DFT results

## amorphous phase of In-Ga-Zn-O with 1:3:2 cation stoichiometry, metal with the most spin at an O vacancy holding one H (charge 0; with one electron trapped on metals)
LAK on r2SCAN geometries results
remark: not checked against measurements; a learned potential made the glass; the isotropic part lacks core polarization; such forms are almost never the stable ones; some sites may ionize in a larger cell
isotropic ⁶⁹Ga hyperfine coupling (mean over 14 sites where that is Ga): 2135 MHz
isotropic ⁶⁹Ga hyperfine coupling (lowest of 14 sites where that is Ga): 1101 MHz
isotropic ⁶⁹Ga hyperfine coupling (highest of 14 sites where that is Ga): 3825 MHz
scatter (1σ) of the isotropic ⁶⁹Ga hyperfine coupling (over 14 sites where that is Ga): 758 MHz

## Ga2O3 (amorphous), Ga atom (neighbours O at 1.85, 1.87 and 1.91 Å; nearest metal Ga at 2.93 Å; 1.68 Å from the defect) with the most spin in its sphere at an O vacancy (charge +1; the missing O was bonded to 3 Ga; nearest metals Ga at 1.7 Å, Ga at 2.1 Å, Ga at 2.4 Å, Ga at 2.6 Å and Ga at 3.3 Å)
r²SCAN results
remark: not checked against measurements; a learned potential made the glass; this method's Ga and In couplings were 30 to 70% too small in two measured radicals; the isotropic part lacks core polarization; this form is never the stable one in HSE06
isotropic hyperfine coupling a_iso of gallium-69: 2895 MHz
smallest-magnitude ⁶⁹Ga A-tensor principal value: 2815 MHz
principal ⁶⁹Ga hyperfine coupling constant of intermediate magnitude: 2818 MHz
⁶⁹Ga hyperfine principal value (largest in magnitude): 3053 MHz

## a-Ga-Zn-O (cation ratio Ga:Zn = 1:1), Ga atom (neighbours O at 1.81, 1.85 and 1.90 Å; H at 1.62 Å; nearest metal Zn at 3.00 Å; 1.62 Å from the defect) at an O vacancy holding one H (charge 0; as H on metal; the missing O was bonded to 2 Ga and 1 Zn; nearest metals Zn at 1.8 Å, Ga at 1.9 Å, Ga at 2.1 Å, Zn at 3.4 Å and Ga at 3.5 Å)
LAK on r2SCAN geometries results
remark: not checked against measurements; a learned potential made the glass; the isotropic part lacks core polarization; this form is never the stable one in HSE06
isotropic hyperfine coupling a_iso of gallium-69: 425 MHz
smallest-magnitude ⁶⁹Ga A-tensor principal value: 405 MHz
principal ⁶⁹Ga hyperfine coupling constant of intermediate magnitude: 406 MHz
⁶⁹Ga hyperfine principal value (largest in magnitude): 462 MHz

## a-Ga-Zn-O (cation ratio Ga:Zn = 2:1), Ga atom (neighbours O at 1.82, 1.84 and 1.88 Å; nearest metal Ga at 2.80 Å; 1.48 Å from the defect) at an O vacancy (charge +1; the missing O was bonded to 3 Ga; nearest metals Ga at 1.5 Å, Ga at 2.0 Å, Ga at 2.9 Å, Zn at 3.4 Å and Ga at 3.5 Å)
r²SCAN results
remark: not checked against measurements; a learned potential made the glass; this method's Ga and In couplings were 30 to 70% too small in two measured radicals; the isotropic part lacks core polarization; this form is never the stable one in HSE06
isotropic hyperfine coupling a_iso of gallium-69: 945 MHz
smallest-magnitude ⁶⁹Ga A-tensor principal value: 887 MHz
principal ⁶⁹Ga hyperfine coupling constant of intermediate magnitude: 892 MHz
⁶⁹Ga hyperfine principal value (largest in magnitude): 1056 MHz